DFT results

Within transition-state theory on optB88-vdW//r2SCAN+rVV10 (no better than guessing on published processes), the initial uptake of MoO2Cl2 after the inhibitor (dimethylamino)trimethylsilane (100 Pa; a full layer wherever it stays) on Ru(0001), with a full layer of H in fcc hollows versus amorphous HfO2 with 6.7 OH per nm² (P_prec = 10 Pa) (remark: r2SCAN+rVV10 missed its lab check on sticking probabilities; first steps on ideal surfaces, not a film's selectivity; one patch of a glass that a learned potential made; the limits are for a further step that takes 1 s or no time; this approach missed its lab check on selectivity) is found to have a lower limit of log10 of the uptake rate on H-covered Ru over that on HfO2 (250 °C) of -14.6 and a upper limit of log10 of the uptake rate on H-covered Ru over that on HfO2 (250 °C) of -8.3.